Simulation summary

| Compound | Symmetry | System | Method | Remark | Result |
|---|---|---|---|---|---|
| MgZn$_{7}$Se$_{8}$ | F$\bar{4}$3m | silver at the zinc position, at the 4b lattice site of an ordered alloy, with 4 selenium neighbours averaging 2.47 Å from the site, atoms exchanged with the pure elemental phases | r²SCAN with HSE06 band edges | not checked against measurements | defect formation enthalpy with the Fermi energy at midgap 1.78 eV; lowest-formation-energy charge state at midgap -1 e |
| amorphous TeO2 | - | reaction Te-O + H2O → Te-OH + H-O of one molecule with one Te-O bond, at one 2.13 Å bond picked as typical, with the attacked Te bonded to 4 O, and the leaving O to 2 Te at an angle of 132° to the bond | r²SCAN+rVV10 | this method missed its lab check on reaction energies; a learned potential made the glass; other bonds change too | change in Gibbs free energy on reaction at 1 bar per gaseous species and 25 °C 0.43 eV; change in Gibbs free energy on reaction at 1 bar per gaseous species and 400 °C 1.09 eV; change in Gibbs free energy on reaction at 1 bar per gaseous species and 900 °C 1.94 eV |
| CH3CH adsorbed on Si/Ti-terminated C54-TiSi2(131) (axes a < b < c) | - | - | rev-vdW-DF2 | this method missed its lab check | formation energy ΔE$_{f}$ with respect to gaseous CH$_{4}$ and H$_{2}$ 0.77 eV |
| SiH3SiH2SiH2 adsorbed on Si-terminated MnP-type RhSi(011) (axes b < a < c) precovered with 4.4 CH2CHCH2 per nm² | - | supercell area of 1.58 nm² | RPBE//rev-vdW-DF2 | the same calculation in rev-vdW-DF2 missed its lab check on clean surfaces; a bond is so stretched that an adsorbate may be little more than its pieces; the layer rearranges into a higher form than its reference, and a lower one may exist | formation energy ΔE$_{f}$ with respect to gaseous SiH$_{4}$ and H$_{2}$ 0.50 eV; adsorption energy difference from the bare surface (positive if weaker) 0.97 eV |
| alpha-quartz SiO2 | P3221 | C on O's site next to interstitial K, net spin 2 μB at charge +1 and 1 μB at charge 0, in a metastable form at charge 0 | DD-r²SCAN | such values missed their lab check | vertical optical emission energy, conduction band to defect, charge +1 before capture 3.33 eV; E$_{abs}$ for electron photoemission to the conduction band from q = 0 (vertical) 5.87 eV; vertical emission energy for radiative hole capture at charge state 0 4.71 eV; vertical photoionization energy for hole emission from charge state +1 7.25 eV |
| hydrogen-free silicon oxycarbide glass with 9 atomic percent carbon (simulated as Si$_{42}$C$_{10}$O$_{64}$) | - | reaction Si-C + H2S → Si-SH + H-C of one molecule with one Si-C bond, at a single Si–C bond (length 1.97 Å) picked for a low-lying product, the Si attacked having 3 O and 1 C bonded and the C leaving having 4 Si, angled 100°, 110° and 111° to the bond | r²SCAN on r²SCAN+rVV10 geometries | barely checked against measurements; the glass is a bond-switching model; probably about 0.2 eV too low, to judge by coupled cluster on molecules; the highest of 2 saddles | TS energy (relative to the isolated molecule and bare glass) 2.13 eV; activation energy E$_{a}$ from the lowest-energy pre-reaction state at the bond 2.28 eV |
| amorphous Ta$_{2}$O$_{5}$ with 4.7 OH groups/nm² | - | N atom (in C8H24N4Ta; bonded to 2 C and Ta; accepting an H bond from O; one of 4 alike) of the adsorbed product of the step O-H* + Ta(NMe2)5 → O-Ta(NMe2)4* + HNMe2, coverage 0.79 × 10¹⁴ cm⁻² | HSE06 ΔSCF on r²SCAN+rVV10 geometries | not checked against measurements; one small patch, and a learned potential made the glass; the surface is metastable, as it has a lower form; the product may have lower forms | ΔBE(N 1s) referenced to N with 2 C neighbors and one Ta neighbor in gaseous Ta(NMe2)5, 5-atom average -0.59 eV |
| anatase TiO2 | I41/amd | Mg on Ti's site next to N on O's site, charge 0, spin 1/2, about Cs symmetry, nucleus: Ti with 5 O at 1.85 to 2.11 Å and 1 N at 1.95 Å, 1.95 Å from the atom with the most spin | r²SCAN on HSE06 geometries | in a test radical the isotropic part was over 25% off the all-electron value | ⁴⁷Ti Fermi contact term a$_{iso}$ 5.67 MHz; A$_{dip}$(⁴⁷Ti) (A∥ = A$_{iso}$ + 2A_dip) 0.25 MHz |
| nitrogen on the oxygen site near the Al$_{2}$O$_{3}$/GaN(0001) interface | - | interface 1 between GaN (Ga face, (0001)) and amorphous Al$_{2}$O$_{3}$, 4.7 Å into the Al$_{2}$O$_{3}$, 3 Al nearest neighbours | HSE06 | one site in one model; this method missed its lab check | effective correlation energy U_eff at charge state 0 0.86 eV |
| W(CH$_{3}$)$_{6}$(ads) on Si-terminated t-WSi$_{2}$(112) (H precoverage = 7.2 nm⁻²) | - | supercell area of 1.24 nm² | r²SCAN+rVV10//rev-vdW-DF2 | the same calculation in rev-vdW-DF2 missed its lab check on clean surfaces | binding energy to the surface (negative if bound) -0.68 eV; adsorption energy difference from the bare surface (positive if weaker) -0.08 eV |
| AlN | - | complex of boron at the aluminum position and beryllium at the aluminum position, charge 0, spin 1/2, about C1 symmetry, nucleus: N with 1 B at 1.60 Å and 2 Al at 1.95 to 1.96 Å, with the most spin | HSE06 | - | ¹⁴N HFC principal value A$_{ii}$ (lowest in magnitude) -9.46 MHz; ¹⁴N A-tensor eigenvalue of intermediate magnitude -9.75 MHz; ¹⁴N HFC tensor principal value of greatest magnitude 102 MHz; core contribution to A$_{iso}$(¹⁴N) -37.2 MHz |
| AlP (F-43m) with Mg on 3.12% of the Al sites (7.6×10²⁰ cm⁻³) | - | periodic array of neutral dopants, at the undoped r2SCAN lattice, no spin-orbit coupling | HSE06 on r²SCAN geometries | not checked against measurements | dopant-induced VB edge shift (host-core reference) 0.107 eV; spectral weight retained by the valence band edge 91 %; proportion of the VBM wavefunction residing on Mg 0.9 %; change in CBM energy due to doping, with the host atom cores as reference 0.049 eV; spectral weight P$_{Km}$(k) of the conduction band edge state 99 %; Mg share of the CB edge 0.5 % |
| an extra Co atom in amorphous SiOₓ with x = 1.75 | - | charge 0, mean over cells | r²SCAN | not checked against measurements; the glass is a bond-switching model | energy barrier to migrate 10 Å from the most stable site 1.60 eV |
| ZnSe | - | zinc monovacancy (V_Zn), [defect] = 1×10²⁰ cm⁻³, q = -2, ignoring scattering from mobile carriers | r²SCAN + T-matrix and Boltzmann transport | this method missed its lab check on dopants that give free carriers; the defect's scattering is probably a little low; a lower structure may have been missed; this charge state may not be the stable one | κ$_{L}$ at 200 K 15.6 W/mK; κ$_{L}$ at 400 K 8.81 W/mK; κ$_{L}$ at 600 K 6.04 W/mK |
| monoclinic HfO2 | P21/c | Tc on Hf's site, charge -2, spin 1/2, about C1 symmetry, nucleus: O with 3 Hf at 2.08 to 2.12 Å, 2.66 Å from the atom with the most spin | r²SCAN on HSE06 geometries | - | quadrupolar coupling constant χ of oxygen-17 1.38 MHz; spin density integrated over the atom's Voronoi cell 0.042 electrons |
| monoclinic ZrO$_{2}$ | P2$_{1}$/c | complex of nitrogen at the oxygen position and nitrogen at the oxygen position, charge +3, spin 1/2, on the O site with 3 Zr at a mean 2.09 Å and the O site with 3 Zr at a mean 2.09 Å, about C1 symmetry, nucleus: Zr with 5 O at 2.01 to 2.13 Å and 2 N at 2.30 to 2.36 Å, 2.3 Å from the atom with the most spin | r²SCAN on HSE06 geometries | the isotropic part is numerically unsure by about 3 MHz; the isotropic part lacks core polarization; in a test radical the isotropic part was over 25% off the all-electron value | ⁹¹Zr isotropic hyperfine coupling constant 19.9 MHz |
| MoSi$_{2}$ | I4/mmm | Mo-rich by 0.2 at.% | r²SCAN + transition-state theory with r²SCAN vibrations | this method missed its lab check on diffusion in compounds; uses lower magnetic states in which it wasn't relaxed; may not be converged with the cell's size; a lower path may exist | E$_{a}$ of Mo net-transport diffusivity (not tracer) at 300 °C, ⊥ c 1.27 eV; log10 of the mass-transport (not tracer) diffusion coefficient of Mo in cm²/s at 100 °C in the basal plane -22.0; log10 of the mass-transport (not tracer) diffusion coefficient of Mo in cm²/s at 300 °C in the basal plane -16.0; log10 of the mass-transport (not tracer) diffusion coefficient of Mo in cm²/s at 400 °C in the basal plane -14.4; D$_{0}$,⟂c(Mo), net-transport diffusion coefficient, not tracer 1e-05 cm²/s; basal-plane activation volume ΔV* of the net-transport diffusion coefficient of Mo (not the tracer coefficient) 0.23 atomic volumes |
| rutile GeO2 | P42/mnm | Ga on Ge's site next to a vacancy of O, charge 0, spin 1/2, about Cs symmetry, nucleus: Ge with 6 O at 1.88 to 1.90 Å, 3.41 Å from the atom with the most spin | HSE06 | this charge is never the stable one; the isotropic part lacks core polarization | ⁷³Ge isotropic HF parameter a -37.8 MHz; ⁷³Ge dipolar hyperfine constant T (A∥ = a$_{iso}$ + 2T) -1.23 MHz |
| H diffusion along the coincidence interface of Mo(110) with Ti-terminated TiN(111) | - | matched at 14:13 surface cells, rotated by 0.8°, TiN strained by 0.2% and -2.7% | r²SCAN | this method missed its lab check; an idealized interface | Arrhenius activation energy for diffusion along [$\bar{1}$11], including any point-defect formation term 0.64 eV; Arrhenius activation energy for diffusion along [1$\bar{1}$2], including any point-defect formation term 0.64 eV; activation energy in the easiest direction minus the bulk value 0.47 eV; activation enthalpy of s·δ·D$_{gb}$ relative to volume diffusion, lowest-energy direction -0.58 eV |
| GaN(10$\bar{1}$0) (clean surface) | - | surface N atom (bonded to H and 3 Ga; level with the adsorbate-free surface's top heavy atom) beside reacted HCOOH (split into CHO2 (on Ga) and H (on N)), coverage 1.01 × 10¹⁴ cm⁻² | PBEsol ΔSCF on r²SCAN+rVV10 geometries | its lab check passed, but had no case like this; other products may be lower | BE(N 1s) relative to E$_{vac}$ of the surface prior to adsorption (single-line experimental calibration) 403.30 eV; ΔBE(N 1s) vs. the substrate peak 1.22 eV |
| TiCl4 adsorbed on Al-terminated γ-TiAl(110) precovered with 17.5 Al per nm² | - | supercell area of 1.37 nm² | rev-vdW-DF2 | - | minimum adsorbate–surface Ti–Al distance 2.63 Å; minimum adsorbate–surface Cl–Al distance 2.36 Å; longest Ti–Cl bond in the adsorbed species 2.50 Å |
| product complex of the gas-phase protolysis Rh(MeCp)(chd) + N2H4 → Rh(NH2NH)(chd) + MeCpH | - | singlet; MeCpH: 1-methylcyclopentadiene, chd: 1,3-cyclohexadiene | ωB97M-V//ωB97X-D3(BJ) | not checked against measurements | relative enthalpy at 298 K (vs. separated reactants) 98.6 kJ mol⁻¹ |
| reaction Rh(C2H4)2(acac)* → Rh(CH3C(O)CHC(CH2)O)(C2H4)2* + H* on Rh(211) precovered with 4.5 Si per nm² | - | 1.78 nm² cell, acac: acetylacetonate | RPBE//rev-vdW-DF2 | - | transition-state energy relative to the adsorbed reactant 0.72 eV; TS energy vs. gas-phase reactant 0.81 eV |
| non-crystalline In–Ga–Zn oxide with [In]:[Ga]:[Zn] = 2:1:3 | - | Zn atom (bonded to 3 O and 1 H; to 4 O without the defect; 1.80 Å from the defect) at an O vacancy holding one H (charge -1; as H on metal; the missing O was bonded to 2 In and 2 Zn; nearest metals Zn at 1.8 Å, Zn at 1.9 Å, In at 2.4 Å, In at 3.1 Å and Zn at 3.5 Å) | HSE06 on r²SCAN geometries | such values missed their lab check; a learned potential made the glass; the structure isn't a minimum in HSE06; it may ionize in a larger cell; metals trap two of the electrons, and in HSE06 such forms are almost never as stable as charge +1 | ⁶⁷Zn NQCC (C_Q) 21.4 MHz |
| Ti_i in amorphous Hf$_{41}$Si$_{11}$N$_{48}$ | - | relaxed from the largest voids, site-averaged | r²SCAN | not checked against measurements; a learned potential made the glass | E$_{sol}$ (ref. bulk Ti) -0.12 eV |
| an α-In2Se3-type monolayer of GaInS2Se (S-Ga-Se-In-S from the bottom) | - | the polar form is the one with its fourfold metal below, uniform polarization reversal at fixed lattice | LDA | not checked against measurements | switching barrier, polar → reversed form 326.21 meV per 5-atom cell; backward polarization reversal barrier from the reversed form 13.17 meV per 5-atom cell |
| RhAl | Pm$\bar{3}$m | P at a vacancy trap on the Rh sublattice, P with 8 Al and 6 Rh neighbors, incl. vacancy formation, μ_P from PH$_{3}$ with H$_{2}$ released, μ_Rh from pure Rh | r²SCAN | not checked against measurements | E$_{sol}$ (no ZPE) 3.84 eV; solution energy E$_{sol}$ including zero-point energy 3.63 eV |
| amorphous InGaZnO4 with 6.9 OH per nm² | - | band of the skeletal bend at C bonded to three C and N (mixed with the rock of CH3 bonded to C; the highest in wavenumber of 3 such; one mode per cell) at the reacting site before the step O-H* + O-SiH2(NHtBu)* → (O)2SiH2* + tBuNH2 (earlier: SiH2(NHtBu)2 binds at O-H and loses NHtBu as tBuNH2), 1.2 nm² cell | PBEsol | not checked against measurements; one small patch, and a learned potential made the glass; rough, from few k-points | integrated IR absorption intensity per cell, summed over both in-plane polarisations 4.0 km/mol |
| amorphous HfO2 on amorphous SiO2 | - | Si atom (bonded to 4 O at 1.60 to 1.64 Å; 7.4 Å from the defect's centre; 1.5 Å into the amorphous SiO2 from the other interface) at interstitial H (charge +1; 5.7 Å into the amorphous SiO2 from the interface) in a stack | PBEsol ΔSCF on HSE06 geometries | atoms' shifts narrowly missed their lab check; one small model of the interface; the frozen core made Si's shifts 12% too large in test molecules | Si 2p chemical shift from the average binding energy in the bulk-like region of the amorphous SiO$_{2}$ in the absence of the defect 0.03 eV; initial-state Si 2p CLS vs. the mean line of the defect-free a-SiO$_{2}$ interior 0.20 eV; screening contribution to the Si 2p binding-energy shift with respect to the average inside the a-SiO$_{2}$ without the defect -0.17 eV |
| amorphous gallium zinc oxide with an atomic Ga:Zn ratio of 2:1 | - | Ga atom (bonded to 4 O at 1.82 to 1.86 Å) (the 4th highest in coupling of 4 such), pristine structure from quench run 8 | LAK on r²SCAN geometries | such values missed their lab check; a learned potential made the glass | ⁷¹Ga quadrupole coupling constant (C_Q) -14.7 MHz |
| rock salt GaN with Be on 16.7% of the cation sites and Hf on 16.7% of the cation sites | - | stress-free, one quasi-random Ga32Be8Hf8N48 cell | r²SCAN+rVV10 | - | cell volume per cation 19.59 Å3 |
| freestanding Hf$_{0.5}$Zr$_{0.5}$O$_{2}$ membrane with (101) faces and 8 cation layers, derived from the polar oIII polymorph (Pca2_1) | - | polar axis along c, alternating Hf and Zr planes, 2 OH⁻ adsorbed on the positive surface and 2 H⁺ on the negative surface per 37 Å² cell | r²SCAN+rVV10 | not checked against measurements; the bare film is only metastable; it may have no barrier to the lower form; sensitive to the arrangement of H; only metastable | change in ionization potential relative to the bare film (from the bulk VBM, averaged over both surfaces) -1.08 eV |